Calculated properties

We ran r2SCAN+rVV10 on bis(ethylcyclopentadienyl)ruthenium adsorbed on a full inhibitor layer of butanethiol (bound by BuSH → C4H9S* + ½ H2; 5.9 per nm²), less one molecule per cell, on bare Cu(100) surface (1.01 nm² cell) (remark: crowded by its periodic images; the reference layer relaxed to a lower form) and found that its shortest H···H distance between the molecule and an inhibitor is 2.15 Å, its elevation of the precursor's Ru above the highest non-hydrogen atom of the undisturbed layer is 3.0 Å and its net QTAIM (Bader) charge of the adsorbed species is 0.01 e. We ran r2SCAN+rVV10 on pentakis(dimethylamido)tantalum adsorbed on a full inhibitor layer of butanethiol (bound by BuSH → C4H9S* + ½ H2; 6.1 per nm²) on bare W(110) surface (1.48 nm² cell) and found that its shortest H···H distance between the molecule and an inhibitor is 2.25 Å, its elevation of the precursor's Ta above the highest non-hydrogen atom of the undisturbed layer is 4.5 Å and its net QTAIM (Bader) charge of the adsorbed species is 0.00 e. When bis(cyclopentadienyl)dimethylhafnium adsorbed on a full inhibitor layer of acetic acid (bound by AcOH → C2H3O2* + ½ H2; 7.6 per nm²) on bare Ru(0001) surface (1.57 nm² cell) is calculated with r2SCAN+rVV10, the shortest H···H distance between the molecule and an inhibitor is 2.13 Å, the elevation of the precursor's Hf above the highest non-hydrogen atom of the undisturbed layer is 4.5 Å and the net QTAIM (Bader) charge of the adsorbed species is 0.00 e. We ran r2SCAN+rVV10 on tricarbonyl(cycloheptatriene)molybdenum adsorbed on a full inhibitor layer of ethanol (bound by EtOH → C2H5O* + ½ H2; 6.7 per nm²), less one molecule per cell, on bare TiN(100) surface (1.78 nm² cell) and found that its shortest H···H distance between the molecule and an inhibitor is 2.05 Å, its elevation of the precursor's Mo above the highest non-hydrogen atom of the undisturbed layer is 2.4 Å and its net QTAIM (Bader) charge of the adsorbed species is -0.01 e. We ran r2SCAN+rVV10 on bis(1-dimethylamino-2-propoxo)nickel adsorbed on a full inhibitor layer of (dimethylamino)trimethylsilane (bound by SiMe3(NMe2) + H* → SiC3H9* + C2H7N; 2.8 per nm²) on non-crystalline SiO2 with 4.1 surface OH groups per square nanometer (1.45 nm² cell) (remark: crowded by its periodic images; one patch of a glass that a learned potential made; the slab has a lower form) and found that its shortest H···H distance between the molecule and an inhibitor is 2.21 Å, its elevation of the precursor's Ni above the highest non-hydrogen atom of the undisturbed layer is 2.6 Å and its net QTAIM (Bader) charge of the adsorbed species is 0.00 e.